Calculations on a (110) slab of Co2 Nb1 Sc1 [P4/mmm] (4.3 Å film) with LDA (remark: doubtful: it includes the strain energy of another functional's geometry) yield a γ_surf of 1.94 J/m².

Calculations on a (010) slab of Ca3 Ga2 Ge2 [Immm] (4.4 Å film) with PBEsol yield a γ_surf of 0.97 J/m².

With vdW-DF3-opt1, we obtain for a (010) slab of Mg1 Sn5 Te6 [C2/m] (6.6 Å film) (remark: doubtful: it includes the strain energy of another functional's geometry) a γ_surf of 0.56 J/m².

Calculations on a (100) slab of Ga2 Ir1 Ru1 Sr1 [I-4m2] (8.5 Å film) with MS1 (remark: doubtful: it includes the strain energy of another functional's geometry) yield a γ_surf of 1.51 J/m².

With AM05, we obtain for a (110) slab of Cu1 Rh5 [C2/m] (6.8 Å film) (remark: doubtful: it includes the strain energy of another functional's geometry) a γ_surf of 2.87 J/m².

Calculations on a (111) slab of Sb1 Ti3 [Pm-3m] (4.7 Å film) with r2SCAN yield a γ_surf of 1.43 J/m².

Calculations on a (100) slab of Ru1 Zn3 [I4/mmm] (5.6 Å film) with LDA (remark: doubtful: it includes the strain energy of another functional's geometry) yield a γ_surf of 2.44 J/m².

With HSE06, we obtain for a (10-10) slab of Ir1 Pd1 Rh1 [P-3m1] (9.4 Å film) (remark: doubtful: it includes the strain energy of another functional's geometry) a γ_surf of 2.32 J/m².

Calculations on a (110) slab of Br6 Cs2 Ge1 [Fm-3m] (15.1 Å film) with PET-OMAD-S+D3(BJ) (machine-learned potential) yield a γ_surf of 0.27 J/m².

With HSEsol, we obtain for the (10-11) surface of Zn2InSb2 [P-3m1] (13.4 Å film) (remark: doubtful: it includes the strain energy of another functional's geometry) a γ_surf of 0.38 J/m².

Calculations on a (100) slab of Ir3 Mg2 Zn6 [C2/m] (8.6 Å film) with r²SCAN+SOC yield a γ_surf of 1.51 J/m².

With vdW-DF-C09, we obtain for the (10-11) surface of Pt3Ag2 [R-3m] (7.2 Å film) (remark: doubtful: it includes the strain energy of another functional's geometry) a γ_surf of 2.17 J/m².